Simulation summary

1. ReTcO6 in Fm-3m, No. 225: r2SCAN volume-specific absorption cross-section σ_abs/V of a small sphere in H₂O (400–700 nm) 13 μm²/μm³, volume-specific absorption cross-section σ_abs/V of a small sphere in H₂O (700–1350 nm) 33 μm²/μm³
2. ordered ZrGe0.5Si0.5Se in P-4m2, No. 115: r2SCAN volume-specific absorption cross-section σ_abs/V of a small sphere in H₂O (400–700 nm) 10 μm²/μm³, volume-specific absorption cross-section σ_abs/V of a small sphere in H₂O (700–1350 nm) 6.1 μm²/μm³
3. AlTi7N8 in Fm-3m, No. 225: r2SCAN volume-specific absorption cross-section σ_abs/V of a small sphere in H₂O (400–700 nm) 42 μm²/μm³, volume-specific absorption cross-section σ_abs/V of a small sphere in H₂O (700–1350 nm) 3.0 μm²/μm³
4. YIrPdSi2 in I-4m2, No. 119: r2SCAN volume-specific absorption cross-section σ_abs/V of a small sphere in H₂O (400–700 nm) 22 μm²/μm³, volume-specific absorption cross-section σ_abs/V of a small sphere in H₂O (700–1350 nm) 5.0 μm²/μm³
5. Sr3Al2Si2 in Immm: r2SCAN volume-specific absorption cross-section σ_abs/V of a small sphere in H₂O (400–700 nm) 12 μm²/μm³, volume-specific absorption cross-section σ_abs/V of a small sphere in H₂O (700–1350 nm) 4.1 μm²/μm³
6. RhVSe4 in Cm, No. 8: r²SCAN+rVV10 volume-specific absorption cross-section σ_abs/V of a small sphere in H₂O (400–700 nm) 9.9 μm²/μm³, volume-specific absorption cross-section σ_abs/V of a small sphere in H₂O (700–1350 nm) 3.3 μm²/μm³
7. Zr3Rh2Pd in P4/mmm, No. 123: r2SCAN volume-specific absorption cross-section σ_abs/V of a small sphere in H₂O (400–700 nm) 22 μm²/μm³, volume-specific absorption cross-section σ_abs/V of a small sphere in H₂O (700–1350 nm) 5.2 μm²/μm³
8. Sr3MgIn in Cmcm, No. 63: r2SCAN volume-specific absorption cross-section σ_abs/V of a small sphere in H₂O (400–700 nm) 38 μm²/μm³, volume-specific absorption cross-section σ_abs/V of a small sphere in H₂O (700–1350 nm) 6.8 μm²/μm³
9. Ta2WBe2 in P4/mbm, No. 127: r2SCAN volume-specific absorption cross-section σ_abs/V of a small sphere in H₂O (400–700 nm) 13 μm²/μm³, volume-specific absorption cross-section σ_abs/V of a small sphere in H₂O (700–1350 nm) 5.4 μm²/μm³
10. CaPdSi3 in I4mm, No. 107: r2SCAN volume-specific absorption cross-section σ_abs/V of a small sphere in H₂O (400–700 nm) 13 μm²/μm³, volume-specific absorption cross-section σ_abs/V of a small sphere in H₂O (700–1350 nm) 5.7 μm²/μm³
11. Sr2Pt4Zn3In in P-4m2: r2SCAN volume-specific absorption cross-section σ_abs/V of a small sphere in H₂O (400–700 nm) 23 μm²/μm³, volume-specific absorption cross-section σ_abs/V of a small sphere in H₂O (700–1350 nm) 4.8 μm²/μm³
12. Hg3Tl6SeS2 in C2/m: r²SCAN+rVV10 volume-specific absorption cross-section σ_abs/V of a small sphere in H₂O (400–700 nm) 7.2 μm²/μm³, volume-specific absorption cross-section σ_abs/V of a small sphere in H₂O (700–1350 nm) 1.9 μm²/μm³
13. CsAg2Hg2F7 in I4/mmm: r2SCAN volume-specific absorption cross-section σ_abs/V of a small sphere in H₂O (400–700 nm) 2.2 μm²/μm³, volume-specific absorption cross-section σ_abs/V of a small sphere in H₂O (700–1350 nm) 0.56 μm²/μm³
14. ZrPt2Cu in P4/mmm, No. 123: r2SCAN volume-specific absorption cross-section σ_abs/V of a small sphere in H₂O (400–700 nm) 10 μm²/μm³, volume-specific absorption cross-section σ_abs/V of a small sphere in H₂O (700–1350 nm) 5.3 μm²/μm³
15. Sc2RhGe2 in C2/m, No. 12: r2SCAN volume-specific absorption cross-section σ_abs/V of a small sphere in H₂O (400–700 nm) 15 μm²/μm³, volume-specific absorption cross-section σ_abs/V of a small sphere in H₂O (700–1350 nm) 5.5 μm²/μm³
16. ordered Hf1.5Zr0.5Cu in P4mm, No. 99: r2SCAN volume-specific absorption cross-section σ_abs/V of a small sphere in H₂O (400–700 nm) 12 μm²/μm³, volume-specific absorption cross-section σ_abs/V of a small sphere in H₂O (700–1350 nm) 5.0 μm²/μm³
17. NbNi6Ga in P-6m2, No. 187: r2SCAN volume-specific absorption cross-section σ_abs/V of a small sphere in H₂O (400–700 nm) 9.8 μm²/μm³, volume-specific absorption cross-section σ_abs/V of a small sphere in H₂O (700–1350 nm) 3.1 μm²/μm³
18. CaLaIrGe2 in C2/m, No. 12: r2SCAN volume-specific absorption cross-section σ_abs/V of a small sphere in H₂O (400–700 nm) 18 μm²/μm³, volume-specific absorption cross-section σ_abs/V of a small sphere in H₂O (700–1350 nm) 7.1 μm²/μm³
19. ZrPtIn5 in P4/mmm, No. 123: r2SCAN volume-specific absorption cross-section σ_abs/V of a small sphere in H₂O (400–700 nm) 13 μm²/μm³, volume-specific absorption cross-section σ_abs/V of a small sphere in H₂O (700–1350 nm) 4.9 μm²/μm³
20. Ba2MgAu3 in Fmmm, No. 69: r2SCAN volume-specific absorption cross-section σ_abs/V of a small sphere in H₂O (400–700 nm) 36 μm²/μm³, volume-specific absorption cross-section σ_abs/V of a small sphere in H₂O (700–1350 nm) 8.7 μm²/μm³
21. ScMgBi2 in R3m, No. 160: r²SCAN+rVV10 volume-specific absorption cross-section σ_abs/V of a small sphere in H₂O (400–700 nm) 14 μm²/μm³, volume-specific absorption cross-section σ_abs/V of a small sphere in H₂O (700–1350 nm) 6.7 μm²/μm³
22. WCo7 in P-6m2, No. 187: r2SCAN volume-specific absorption cross-section σ_abs/V of a small sphere in H₂O (400–700 nm) 7.5 μm²/μm³, volume-specific absorption cross-section σ_abs/V of a small sphere in H₂O (700–1350 nm) 2.9 μm²/μm³
23. Mg3Sb in I4/mmm, No. 139: r2SCAN volume-specific absorption cross-section σ_abs/V of a small sphere in H₂O (400–700 nm) 12 μm²/μm³, volume-specific absorption cross-section σ_abs/V of a small sphere in H₂O (700–1350 nm) 4.5 μm²/μm³
24. CaMg2Au4Ga in R-3m, No. 166: r2SCAN volume-specific absorption cross-section σ_abs/V of a small sphere in H₂O (400–700 nm) 13 μm²/μm³, volume-specific absorption cross-section σ_abs/V of a small sphere in H₂O (700–1350 nm) 3.7 μm²/μm³
25. Cu2AgGa2 in Cmmm, No. 65: r2SCAN volume-specific absorption cross-section σ_abs/V of a small sphere in H₂O (400–700 nm) 14 μm²/μm³, volume-specific absorption cross-section σ_abs/V of a small sphere in H₂O (700–1350 nm) 3.3 μm²/μm³
26. La2Pd3AgSb4 in P-4m2: r2SCAN volume-specific absorption cross-section σ_abs/V of a small sphere in H₂O (400–700 nm) 17 μm²/μm³, volume-specific absorption cross-section σ_abs/V of a small sphere in H₂O (700–1350 nm) 7.3 μm²/μm³
27. LiSc2Te3 in Immm, No. 71: r²SCAN+rVV10 volume-specific absorption cross-section σ_abs/V of a small sphere in H₂O (400–700 nm) 7.5 μm²/μm³, volume-specific absorption cross-section σ_abs/V of a small sphere in H₂O (700–1350 nm) 9.3 μm²/μm³
28. CaLa2GeN in P4/mmm, No. 123: r2SCAN volume-specific absorption cross-section σ_abs/V of a small sphere in H₂O (400–700 nm) 13 μm²/μm³, volume-specific absorption cross-section σ_abs/V of a small sphere in H₂O (700–1350 nm) 9.0 μm²/μm³
29. La2AuTe in Cmcm, No. 63: r²SCAN+rVV10 volume-specific absorption cross-section σ_abs/V of a small sphere in H₂O (400–700 nm) 23 μm²/μm³, volume-specific absorption cross-section σ_abs/V of a small sphere in H₂O (700–1350 nm) 11 μm²/μm³
30. Sr2Pt3InSn4 in P-4m2, No. 115: r2SCAN volume-specific absorption cross-section σ_abs/V of a small sphere in H₂O (400–700 nm) 23 μm²/μm³, volume-specific absorption cross-section σ_abs/V of a small sphere in H₂O (700–1350 nm) 7.3 μm²/μm³
31. LaRuAsO in P4/nmm: r2SCAN volume-specific absorption cross-section σ_abs/V of a small sphere in H₂O (400–700 nm) 14 μm²/μm³, volume-specific absorption cross-section σ_abs/V of a small sphere in H₂O (700–1350 nm) 2.9 μm²/μm³
32. BaAg5Ga2 in Immm, No. 71: r2SCAN volume-specific absorption cross-section σ_abs/V of a small sphere in H₂O (400–700 nm) 30 μm²/μm³, volume-specific absorption cross-section σ_abs/V of a small sphere in H₂O (700–1350 nm) 3.8 μm²/μm³